First-principles data

Calculations on the (101) surface of Cd3SiO5 (No. 129) (atoms: as cut, against: InP) with r2SCAN meta-GGA yield an IE (semilocal DFT) of 5.61 eV, an EA (semi-local DFT) of 4.05 eV, an E_CBM − E_CBM(InP) at the semi-local DFT level of 0.29 eV, an Ev(InP) − Ev at the semilocal DFT level of 0.24 eV and a lowest charge injection barrier from InP with no hybrid-functional correction of 0.24 eV.

With r2SCAN+rVV10, we obtain for the (10-1) surface of KAgBi2O4 (No. 5) (remark: a learned potential puts a cut that couldn't be used 0.06 J/m² lower) an IE (semilocal DFT) of 5.41 eV and an EA (semi-local DFT) of 3.97 eV.

With r2SCAN+rVV10, we obtain for the (001) surface of CsMg4P3 (No. 123) (atoms: as cut, against: water) an IE (semilocal DFT) of 1.68 eV and an EA (semi-local DFT) of 0.00 eV.

With r2SCAN+rVV10, we obtain for the (001) surface of MgZrN2 (I41/amd) (atoms: as cut) an IE (semilocal DFT) of 4.30 eV and an EA (semi-local DFT) of 3.33 eV.

Calculations on the (010) surface of CsTmHgS3 (Cmcm) (atoms: as cut) with r2SCAN+rVV10 (remark: 4f levels left out) yield an IE (semilocal DFT) of 2.85 eV and an EA (semi-local DFT) of 0.41 eV.

Calculations on the (101) surface of PbCrO(BO3) (Pnma) with r2SCAN+rVV10 yield an IE (semilocal DFT) of 4.89 eV and an EA (semi-local DFT) of 2.85 eV.

Calculations on the (110) surface of Hg3ZnTe4 (No. 121) with r2SCAN+rVV10 yield an IE (semilocal DFT) of 5.05 eV and an EA (semi-local DFT) of 4.91 eV.

Calculations on the (111) surface of BaSrMgTeO6 (No. 216) with r2SCAN meta-GGA (remark: from the mean of two faces 0.5 eV apart) yield an IE (semilocal DFT) of 4.36 eV and an EA (semi-local DFT) of 1.22 eV.

Calculations on the (120) surface of Cd5OS4 (No. 82) with r2SCAN+rVV10 yield an IE (semilocal DFT) of 6.25 eV and an EA (semi-local DFT) of 5.17 eV.

With r2SCAN meta-GGA, we obtain for the (010) surface of SbAsSe3 (No. 14) an IE (semilocal DFT) of 5.51 eV and an EA (semi-local DFT) of 3.91 eV.

Calculations on the (11-20) surface of Mg3MoO6 (No. 148) (against: water) with r2SCAN+rVV10 (remark: from the mean of two faces 0.6 eV apart; about 0.7 eV less on a face of like energy) yield an IE (semilocal DFT) of 6.80 eV and an EA (semi-local DFT) of 3.98 eV.

With r2SCAN meta-GGA, we obtain for the (111) surface of Y3ScO6 (Ia-3) (against: InP) an IE (semilocal DFT) of 6.18 eV and an EA (semi-local DFT) of 1.85 eV.